Calculated properties

r2SCAN predicts that Ag3Bi3GeS8 (R-3m) has an electron effective mass in the ab plane of 0.62 m0 and an effective electron mass in the c direction of 2.1 m0.
r2SCAN gives SrCu2(BO3)2 (I-42m) an electron effective mass in the ab plane of 1.7 m0 and an effective electron mass in the c direction of 18 m0.
r2SCAN predicts that LiTa2SbO8 (Cmmm) has an effective electron mass in the c direction of 0.59 m0, an electron effective mass along a of 1.2 m0 and a conduction-band effective mass along b of 1.6 m0.
r2SCAN predicts that In4Sn3O12 (P-1) has an effective electron mass at 9° to the [1−10] direction of 0.21 m0 and a m_e* perpendicular to that axis of 0.20 m0.
r2SCAN predicts that Li4Ca2ThAs4 (Immm) has a conduction-band effective mass along b of 0.18 m0, an electron effective mass along a of 0.24 m0 and an effective electron mass in the c direction of 43 m0.
r2SCAN+rVV10 gives Cs3Cu2Cl5 (Pnma) a conduction-band effective mass along b of 0.41 m0, an effective electron mass in the c direction of 0.43 m0 and an electron effective mass along a of 0.45 m0.
r2SCAN+U+rVV10 predicts that Cs3Cr2Br9 (P63/mmc) has an electron effective mass in the ab plane of 3.7 m0 and an effective electron mass in the c direction of 3.5 m0.
r2SCAN+rVV10 predicts that BaV2F12 (C2) has a conduction-band effective mass along b of 27 m0 and an electron effective mass along a of 35 m0.
r2SCAN+U gives Mg2WMoO6 (P1) an effective electron mass at 20° to the [01−1] direction of 3.6 m0, an effective electron mass at 16° to the [1−1−1] direction of 10 m0 and an effective electron mass at 7° to the [110] direction of 15 m0.
r2SCAN+U predicts that Ca3Co2Si4O14 (C2/c) has an effective electron mass in the c direction of 1.6 m0.
r2SCAN predicts that Cd2ScNbO6 (P2_1/c) has an effective mass of electrons at an angle of 2° to the crystallographic a axis of 0.33 m0, an electron m* at 2° relative to the a–b plane normal of 0.48 m0 and a conduction-band effective mass along b of 0.70 m0.
r2SCAN+rVV10 predicts that Na2LiNp3Se6 (C2/m) has an electron effective mass along a of 0.32 m0, a conduction-band effective mass along b of 0.39 m0 and an effective electron mass along c* of 0.63 m0.